| crystal | system | theory | remark | result |
|---|---|---|---|---|
| low-density a-InGaZnO4 (ρ = 5.53 g/cm³) | Ga atom (bonded to 4 O; 3.19 Å from the defect) at an O vacancy holding one H (charge -1; as H on metal; the missing O was bonded to 2 In and 1 Ga; nearest metals In at 1.4 Å, In at 2.1 Å, Ga at 2.7 Å, Ga at 3.2 Å and Zn at 3.2 Å) | HSE06 on r2SCAN geometries | such values missed their lab check; a learned potential made the glass; it may ionize in a larger cell; metals trap two of the electrons, and in HSE06 such forms are almost never as stable as charge +1 | NQCC C_Q for Ga-71 -11.7 MHz |
| glassy Ga2O3 | Ga atom (bonded to 5 O; 3.93 Å from the defect) at an O vacancy holding one H (charge -1; as H on metal; the missing O was bonded to 4 Ga; nearest metals Ga at 1.9 Å, Ga at 2.1 Å, Ga at 2.2 Å, Ga at 2.3 Å and Ga at 3.2 Å) | LAK on r2SCAN geometries | such values missed their lab check; a learned potential made the glass; metals trap two of the electrons, and in HSE06 such forms are almost never as stable as charge +1 | NQCC C_Q for Ga-71 17.4 MHz |
| amorphous In-Ga-Zn-O (In:Ga:Zn = 1:2:1) | Ga atom (bonded to 4 O; 2.83 Å from the defect) at an O vacancy holding one H (charge +1; as H on metal; the missing O was bonded to 1 In, 1 Ga and 1 Zn; nearest metals Ga at 1.8 Å, In at 2.1 Å, Zn at 2.5 Å, Ga at 2.8 Å and Zn at 3.4 Å) | r2SCAN | such values missed their lab check; a learned potential made the glass | NQCC C_Q for Ga-71 20.7 MHz; asymmetry parameter η of the electric field gradient tensor 0.37 |
| amorphous In-Ga-Zn oxide (In:Ga:Zn = 3:1:2) | Ga atom (neighbours O at 1.82, 1.83 and 1.86 Å; H at 1.73 Å; nearest metal Zn at 2.99 Å; 1.73 Å from the defect) at an O vacancy holding one H (charge -1; as H on metal; the missing O was bonded to 1 In, 1 Ga and 2 Zn; nearest metals Zn at 1.9 Å, Ga at 1.9 Å, Zn at 2.4 Å, In at 3.2 Å and Ga at 3.4 Å) | HSE06 on r2SCAN geometries | such values missed their lab check; a learned potential made the glass; it may ionize in a larger cell; metals trap two of the electrons, and in HSE06 such forms are almost never as stable as charge +1 | NQCC C_Q for Ga-71 22.0 MHz; asymmetry parameter η of the electric field gradient tensor 0.23 |
| amorphous In-Ga-Zn-O (In:Ga:Zn = 3:1:1) | Ga atom (bonded to 5 O; 3.96 Å from the defect) at an O vacancy holding two H (charge +2; as one H on metal and a hydroxyl; the missing O was bonded to 3 In; nearest metals In at 1.8 Å, In at 2.5 Å, In at 2.7 Å, Zn at 3.3 Å and In at 3.5 Å) | LAK on r2SCAN geometries | such values missed their lab check; a learned potential made the glass | NQCC C_Q for Ga-71 12.6 MHz |
| amorphous In-Ga-Zn-O (In:Ga:Zn = 1:3:2) | Ga atom (bonded to 4 O at 1.82 to 1.93 Å), defect-free quenched configuration #5 | r2SCAN with semicore states | such values missed their lab check; a learned potential made the glass | NQCC C_Q for Ga-71 -22.1 MHz |
| amorphous In-Ga-Zn-O (In:Ga:Zn = 2:1:1) | Ga atom (bonded to 4 O; 2.67 Å from the defect) at interstitial H (charge +1; as a hydroxyl; nearest metals Zn at 2.5 Å, In at 2.5 Å, In at 2.6 Å, Ga at 2.7 Å and In at 3.1 Å) | HSE06 on r2SCAN geometries | such values missed their lab check; a learned potential made the glass | NQCC C_Q for Ga-71 14.9 MHz |
| amorphous Ga-Zn mixed oxide with a molar Ga-to-Zn ratio of 5:1 | Ga atom (neighbours O at 1.82, 1.85 and 1.86 Å; H at 1.60 Å; nearest metal Zn at 3.10 Å; 1.6 Å from the defect) at an O vacancy holding one H (charge +1; as H on metal; the missing O was bonded to 2 Ga and 2 Zn; nearest metals Ga at 1.9 Å, Zn at 2.0 Å, Zn at 2.3 Å, Ga at 2.4 Å and Ga at 3.2 Å) | LAK on r2SCAN geometries | such values missed their lab check; a learned potential made the glass | NQCC C_Q for Ga-71 -17.2 MHz; asymmetry parameter η of the electric field gradient tensor 0.69 |